Simulation summary

r2SCAN+D3(BJ) run on PtTe (R3̄m), biaxial ε∥ = +0.8%, (0001) plane finished: DOS within ~0.2 eV of EF = 0.446 states/eV per atom, ⟨vF⟩ = 8.254 10⁵ m/s, elastic strain energy = 1.517 meV atom⁻¹, half-trace of the in-plane stress tensor (compression negative) = 1.273 GPa